Simulation summary

When a freestanding 1.31 nm (0001) film of TaSi2 (P6222) (conduction along [10-10] at 300 K, 6 atomic planes thick) is calculated with r2SCAN meta-GGA (remark: not checked against measurements), the Sharvin conductance per unit width is 8.82 G₀/nm, the ballistic conductance per unit cross-sectional area is 0.521 ×10¹⁵ S/m², the ballistic conductance per unit area relative to bulk is 1.47 and the conductivity ratio σ/σ_bulk assuming equal, constant relaxation times is 1.06.

We ran RPBE on rescaled r2SCAN geometries on a freestanding 1.26 nm (101) film of Ru2Al3 (I4/mmm) (21 atomic planes, both surfaces truncated at the Al plane 0.58 Å above the next Al plane, current in the [010] direction at 300 K) (remark: not checked against measurements) and found that its Sharvin conductance per unit width is 8.34 G₀/nm, its ballistic conductance per unit cross-sectional area is 0.505 ×10¹⁵ S/m², its ballistic conductance per unit area relative to bulk is 1.06 and its conductivity ratio σ/σ_bulk assuming equal, constant relaxation times is 0.772.